We ran EAM (force field) on Ta3Pd (Cmmm, No. 65) (remark: doubtful: it relaxed to a cell whose proportions differ from the given one's by over 8%) and found that its K0 is 176 GPa.
We ran r2SCAN on Ba3MoN3 (Cmcm) and found that its E_f is -0.89 eV atom⁻¹.
When C8H6O2 (P2_1/c, No. 14) is calculated with rVV10 (remark: without LO-TO splitting), the ω_max(Γ) is 3202 cm⁻¹.
We ran HSEsol on NaCdAsO4 (I-4, No. 82) and found that its CBM effective mass is 0.44 m_e.
When Mg2Nb2O7 (C2/m, No. 12) is calculated with SOGGA, the CBM effective mass is 1.86 m_e.
We ran optPBE-vdW on MoPd4Ag (Pmmm, No. 47) (+2.4% (010) biaxial strain, out-of-plane dimension fixed) and found that its computed energy band gap is 0.00 eV.
When IrPd3Ge2Si2 (P4mm) is calculated with PBEsol, the near-Fermi-level density of states (DOS, window half-width ≈ 0.2 eV) is 0.206 states/eV per atom.
When Ga7AlSe5S3 (P3m1, No. 156) is calculated with rev-vdW-DF2, the V/N is 23.7 A^3/atom.
When WCo4Al3 (I4/mmm, No. 139) is calculated with PBEsol, the E_f is -0.43 eV atom⁻¹.
When HfCo4Al5 (P4/mmm) is calculated with OFR2, the V/N is 12.5 A^3/atom.
We ran PBEsol on Ba2C2I (C2/c, No. 15) and found that its near-Fermi-level density of states (DOS, window half-width ≈ 0.2 eV) is 0.426 states/eV per atom.
We ran PBEsol+DMFT on Ti2CrIr2NiGa2 (P-4m2, No. 115) and found that its maximum dynamically screened moment of a d shell in the paramagnetic state is 1.498 μB, its largest equal-time local magnetic moment of any d shell is 2.420 μB and its quasiparticle mass enhancement 1/Z is 2.172.